Simulation summary

* beta-ferric orthophosphate: r2SCAN+U mean Bader basin volume (Fe) 10.0 Å³, mean Bader basin volume (P) 2.8 Å³, mean Bader basin volume (O) 19.7 Å³
* Ba2GaTeSe5 (space group Cmc21): r2SCAN+rVV10 states at the Fermi level per eV per atom of its element (Ba 5d) 0.020, states at the Fermi level per eV per atom of its element (Ga 4s) 0.010, states at the Fermi level per eV per atom of its element (Ga 4p) 0.011, states at the Fermi level per eV per atom of its element (Te 5s) 0.004, states at the Fermi level per eV per atom of its element (Te 5p) 0.25, states at the Fermi level per eV per atom of its element (Se 4p) 0.040
* Ba2BN2H (space group Pnma): r2SCAN volume 19.6 Å³ per atom
* Cu4ScY2Si4 (space group Immm): r2SCAN (remark: metallic, and in good metals electrons carry most of the heat) bulk over shear modulus 1.38, longitudinal sound speed 6.47 km/s, transverse sound speed 3.92 km/s, mean sound speed 4.33 km/s, Debye temperature 510 K, minimum lattice thermal conductivity 1.2 W/(m K)
* KZnInF6 (space group P-31c): r2SCAN mean Bader charge (K) 0.92 e, mean Bader charge (Zn) 1.51 e, mean Bader charge (In) 2.18 e, mean Bader charge (F) -0.77 e
* InPdPt2 (space group I-4m2): r2SCAN states at Fermi level with spin-orbit coupling 0.58 per eV per atom
* ZnBa2P2 (space group Ibam): r2SCAN+rVV10 shifted to the HSE06 gap refractive index at 589 nm (along a) 3.31, refractive index at 589 nm (along b) 3.40, refractive index at 589 nm (along c) 3.74
* InMn2CuSe4 (space group I-42m): r2SCAN+rVV10 gap slope with pressure 52.2 meV/GPa, calculated gap slope with log volume -3.08 eV, calculated least direct gap slope with log volume -3.12 eV, log moment slope with log volume 0.23, hydrostatic bulk modulus 59.0 GPa
* MgAgYTe3 (space group P2_1/m): r2SCAN+rVV10 shifted to the HSE06 gap calculated onset above band gap 0.14 eV, onset of direct absorption at 10 per μm 2.24 eV, direct absorption at 589 nm 5.5 per μm, efficiency of an ideal solar cell 0.5 μm thick by direct absorption 24.4 %
* Hf7N8 (space group P-1): r2SCAN states at the Fermi level per eV per atom of its element (Hf 5d) 0.34, states at the Fermi level per eV per atom of its element (N 2p) 0.075
* AgMgS2O8 (space group P-1): r2SCAN magnetic moment 0.00 μB per atom
* ZrCaCl6 (space group P-31c): r2SCAN+rVV10 shifted to the HSE06 gap onset of direct absorption at 1 per μm 4.92 eV, calculated onset above band gap 0.07 eV, onset of direct absorption at 10 per μm 4.96 eV, direct absorption at 589 nm 0.00 per μm, efficiency of an ideal solar cell 0.5 μm thick by direct absorption 0.0 %